r²SCAN+rVV10 with HSE06 band edges gives single-layer PbI2 in contact with TiS2 (remark: this method failed a lab check: a barrier's change between two contacts, against spectra) a Schottky barrier height for electrons of 1.66 eV and a Schottky barrier height for holes of 0.926 eV.

r²SCAN+rVV10 with HSE06 band edges gives Cmcm ZrSi2(001) on Pnma SnS(100) (remark: this method failed a lab check: a barrier's change between two metals on one substrate) a Schottky barrier height for electrons of 0.607 eV and a Schottky barrier height for holes of 0.622 eV.

r²SCAN+rVV10 with HSE06 band edges gives single-layer WSe2 in contact with TaS2 (remark: this method failed a lab check: a barrier's change between two contacts, against spectra) a Schottky barrier height for electrons of 1.91 eV and a Schottky barrier height for holes of -0.159 eV.

r²SCAN with HSE06 band edges predicts that the HfB2/BeTe(001) interface (remark: this method failed a lab check: a barrier's change between two contacts on one III–V crystal; this method failed a lab check: a barrier's change between two nitrides or other such compounds on Si or Ge) has a Schottky barrier height for electrons of 1.09 eV and a Schottky barrier height for holes of 1.31 eV.

r²SCAN+rVV10 with HSE06 band edges gives a cubic Pd3Sn(100) contact to orthorhombic SrHfO3(010) (remark: this method failed a lab check: a barrier's change between two metals on one substrate) a Schottky barrier height for electrons of 3.19 eV and a Schottky barrier height for holes of 2.55 eV.

r²SCAN+rVV10 with HSE06 band edges gives single-layer SnSe in contact with Mg(0001) (remark: this method failed a lab check: a barrier's change between two contacts, against spectra) a Schottky barrier height for electrons of 0.465 eV and a Schottky barrier height for holes of 1.08 eV.

r²SCAN+rVV10 with HSE06 band edges predicts that Y(0001)/CaF2(111) has a Schottky barrier height for electrons of 1.83 eV.

r²SCAN+rVV10 with HSE06 band edges gives a fcc Pb(100) contact to cubic ZnS(100) (remark: this method failed a lab check: a barrier's change between two metals on one substrate) a Schottky barrier height for electrons of 1.72 eV and a Schottky barrier height for holes of 1.69 eV.

r²SCAN+rVV10 with HSE06 band edges predicts that monolayer antimonene on NiSi2(110) (remark: this method failed a lab check: a barrier's change between two contacts, against spectra) has a Schottky barrier height for electrons of 0.725 eV and a Schottky barrier height for holes of 0.745 eV.

r²SCAN+rVV10 with HSE06 band edges predicts that an α-Pt2Si(112) contact to cubic AlAs(110) (remark: this method failed a lab check: a barrier's change between two metals on one substrate) has a Schottky barrier height for electrons of 0.938 eV and a Schottky barrier height for holes of 1.04 eV.

r²SCAN+rVV10 with HSE06 band edges predicts that P21/m Ta2Se3(10-1) on Fm-3m NaH(100) (remark: this method failed a lab check: a barrier's change between two metals on one substrate) has a Schottky barrier height for electrons of 2.59 eV and a Schottky barrier height for holes of 2.31 eV.

r²SCAN+rVV10 with HSE06 band edges gives Pm-3m ThRh3(110) on P-3m1 CaMg2Bi2(0001) (remark: this method failed a lab check: a barrier's change between two metals on one substrate) a Schottky barrier height for electrons of 0.408 eV.

r²SCAN+rVV10 with HSE06 band edges gives W(110)/MgTiO3(10−14) a Schottky barrier height for electrons of 0.992 eV.

r²SCAN+rVV10 with HSE06 band edges gives monolayer antimonene on In(001) (remark: this method failed a lab check: a barrier's change between two contacts, against spectra) a Schottky barrier height for electrons of 0.708 eV and a Schottky barrier height for holes of 0.761 eV.

r²SCAN+rVV10 with HSE06 band edges predicts that a tetragonal Ta3B2(100) contact to rhombohedral InGaZnO4(11-20) (remark: this method failed a lab check: a barrier's change between two metals on one substrate) has a Schottky barrier height for electrons of -0.0326 eV and a Schottky barrier height for holes of 3.02 eV.

r²SCAN with HSE06 band edges predicts that the NbC/Cd2SeTe(110) interface (remark: this method failed a lab check: a barrier's change between two contacts on one III–V crystal; this method failed a lab check: a barrier's change between two nitrides or other such compounds on Si or Ge) has a Schottky barrier height for electrons of 0.0915 eV and a Schottky barrier height for holes of 1.00 eV.